DFT results

LaBi3(100) surface in I4/mmm, film thickness 11.8 Å
functional: TM
remark: doubtful: it includes the strain energy of another functional's geometry
surface energy: 0.74 J/m2

ζ-V4C3(10-11) surface, film thickness 7.5 Å
functional: PBEsol
surface energy: 3.79 J/m2

Ni3Au2CuSn6 in P-31m, (10-10) surface, 12.2 Å film
functional: N12
remark: doubtful: it includes the strain energy of another functional's geometry
surface energy: 0.97 J/m2

B19 TiPd(100) surface, film thickness 13.6 Å
functional: PET-OMat-S (machine-learned potential)
surface energy: 1.59 J/m2

KNa2P(010) surface in Pmmn, film thickness 16.0 Å
functional: HSE06
surface energy: 0.31 J/m2

LaPdZnGa2(100) surface in I-4m2, film thickness 6.5 Å
functional: SevenNet-0 (machine-learned potential)
surface energy: 0.86 J/m2

In2AsSb(110) surface in Pmc21, film thickness 7.7 Å
functional: PET-OMAD-S+D3(BJ) (machine-learned potential)
surface energy: 0.63 J/m2

Pb3CdS2Se2(11-20) surface in R-3m, film thickness 10.4 Å
functional: r2SCAN
surface energy: 0.37 J/m2

MgCdZnSe3 in Imm2, (010) surface, 4.2 Å film
functional: PBEsol
surface energy: 0.35 J/m2

Mg4HfAg5(101) surface in P4/mmm, film thickness 12.5 Å
functional: BEEF-vdW
remark: doubtful: it includes the strain energy of another functional's geometry
surface energy: 1.11 J/m2

VGa2Al8 in P-1, (001) surface, 13.9 Å film
functional: MS-B86bl
remark: doubtful: it includes the strain energy of another functional's geometry
surface energy: 1.03 J/m2

Au5Cu4Ga2(100) surface in C2/m, film thickness 12.8 Å
functional: HSE06
remark: doubtful: it includes the strain energy of another functional's geometry
surface energy: 1.14 J/m2

TiNiAl2 in P4/mmm, (110) surface, 10.0 Å film
functional: MACE-MPA-0 (machine-learned potential)
surface energy: 1.65 J/m2

ScTaCo2Bi2(110) surface in Pmn21, film thickness 7.7 Å
functional: SG4
remark: doubtful: it includes the strain energy of another functional's geometry
surface energy: 1.90 J/m2

CuTiGe(010) surface in Pnma, film thickness 7.6 Å
functional: PET-MAD-S 1.6 (machine-learned potential)
surface energy: 1.99 J/m2

Ti4TaRu3Cu2(11-20) surface in R3m, film thickness 8.7 Å
functional: r2SCAN
surface energy: 2.17 J/m2

Ti4CSb2(001) surface in I4/mmm, film thickness 21.0 Å
functional: LDA
remark: doubtful: it includes the strain energy of another functional's geometry
surface energy: 0.87 J/m2

LaCo2Zn5(010) surface in Immm, film thickness 7.2 Å
functional: r2SCAN
surface energy: 1.30 J/m2

CsCo2S2(100) surface in I4/mmm, film thickness 7.4 Å
functional: LDA
remark: doubtful: it includes the strain energy of another functional's geometry
surface energy: 0.66 J/m2

WMo2Si6(001) surface in Fmmm, film thickness 20.3 Å
functional: r2SCAN
surface energy: 2.30 J/m2

Co2ZnGe(110) surface in P4/mmm, film thickness 6.0 Å
functional: HISS
remark: doubtful: it includes the strain energy of another functional's geometry
surface energy: 1.59 J/m2

TaRh4Al5(110) surface in P4/mmm, film thickness 6.2 Å
functional: r2SCAN
surface energy: 2.14 J/m2

RbNaPb2As2(11-20) surface in P3m1, film thickness 4.3 Å
functional: HSE06
surface energy: 0.30 J/m2

SrAg2Zn(11-20) surface in R-3m, film thickness 4.5 Å
functional: r2SCAN
surface energy: 0.72 J/m2